r2SCAN+rVV10 run on Mn2SCl2 (space group P-3m1) finished: electron band mass = 1.50 mₑ
r2SCAN+U run on CaV2O4 (space group P2_1/m) finished: electron band mass = 6.50 mₑ
DFT-r2SCAN run on Cs2RbInF6 (space group Fm-3m) finished: electron band mass = 0.52 mₑ
r2SCAN+rVV10 run on C13H13N3O6 (space group P-1) finished: electron band mass = 7.70 mₑ
HSE06 + SOC run on AgCu2SbS4 (space group I-42m) finished: electron band mass = 0.16 mₑ
r2SCAN+rVV10 run on RbBaNbSe4 (space group P2_1/m) finished: electron band mass = 1.40 mₑ
r2SCAN+rVV10 run on RbK2As (space group Fm-3m) finished: electron band mass = 0.18 mₑ
r2SCAN+rVV10 run on SrAg2TeSe (space group P3m1) finished: electron band mass = 0.16 mₑ
r2SCAN+rVV10 run on C8H12I2N4Se2 (space group P-1) finished: electron band mass = 9.30 mₑ
r2SCAN+rVV10 run on C10H9N3O2S (space group P-1) finished: electron band mass = 5.30 mₑ
DFT-r2SCAN run on PrNdZn2Sb2O2 (space group P4mm) finished: electron band mass = 0.19 mₑ
DFT-r2SCAN run on CsAc(SO4)2 (space group P2_1/m) finished: electron band mass = 0.51 mₑ
r2SCAN+rVV10 run on Rb2CrSe2 (space group Ibam) finished: electron band mass = 9.90 mₑ
r2SCAN+rVV10 run on Fr2NaBiBr6 (space group Fm-3m) finished: electron band mass = 0.47 mₑ
r2SCAN+rVV10 run on Cs2SrU3S8 (space group R3m) finished: electron band mass = 2.90 mₑ
r2SCAN+rVV10 run on C18H32O22Y2 (space group P-1) finished: electron band mass = 6.90 mₑ
r2SCAN+rVV10 run on C4H8Cl4N3O2P3 (space group Cc) finished: electron band mass = 12.00 mₑ
r2SCAN+rVV10 run on CdZrBr6 (space group P-31c) finished: electron band mass = 3.40 mₑ
DFT-r2SCAN run on Sc2CrH6 (space group Fm-3m) finished: electron band mass = 0.66 mₑ
r2SCAN+rVV10 run on InAsSe3S (space group P1) finished: electron band mass = 0.73 mₑ
DFT-r2SCAN run on LaZrF7 (space group P2_1) finished: electron band mass = 6.10 mₑ
r2SCAN+rVV10 run on AlVTe2O8 (space group P2_1/c) finished: electron band mass = 3.10 mₑ
r2SCAN+rVV10 run on ZrN2I4 (space group P-1) finished: electron band mass = 0.81 mₑ
r2SCAN+rVV10 run on Rb8Sb2Se (space group Immm) finished: electron band mass = 0.21 mₑ